Simulation summary

1. BaRuAs (space group P4/nmm): LDA+SOC N(E) within ~0.2 eV of E_F 0.686 states/eV per atom
2. AuSiSn2Sr (space group I4mm, no. 107): rev-vdW-DF2 N(E) within ~0.2 eV of E_F 0.274 states/eV per atom, shear modulus (VRH average) 17.27 GPa, Young's modulus (Voigt–Reuss–Hill average) 47.12 GPa, single-crystal elastic constant C11 70.32 GPa, single-crystal elastic constant C12 59.03 GPa, single-crystal elastic constant C13 44.56 GPa
3. ordered NiGa0.5Al0.5 (space group P4/mmm, no. 123): revTPSS N(E) within ~0.2 eV of E_F 0.424 states/eV per atom, average Fermi velocity 6.985 10⁵ m/s
4. AsK (space group Cmcm, no. 63): r2SCAN N(E) within ~0.2 eV of E_F 0.331 states/eV per atom